orthorhombic titanium monosilicide [Pnma], W solute, chemical-potential range limited by precipitation of the pure elements or by vacancies forming spontaneously, without other compounds as competing phases | RPBE on r2SCAN geometries (remark: the same calculation in r2SCAN missed its lab check) | activation energy for Ti-vacancy-mediated diffusion at equilibrium under Ti-rich conditions, referenced to the most stable site 6.62 eV | activation energy for Ti-vacancy-mediated diffusion at equilibrium under Si-rich conditions, referenced to the most stable site 5.15 eV